DFT results

Rb2OsO2F4 in C2/m, element: F, hole: whole
functional: r2SCAN, with a whole hole
energy of the first inflection in the fluorine K-edge XANES in the full core-hole (FCH) approximation: 684.8 eV
position of the lowest-energy peak in the fluorine K-edge X-ray absorption spectrum calculated with a full 1s core hole: 685.2 eV
full-core-hole (FCH) F 1s photoabsorption cross section at the lowest-energy peak: 0.618 Mb
F K-edge XANES main peak position with a full core hole: 685.2 eV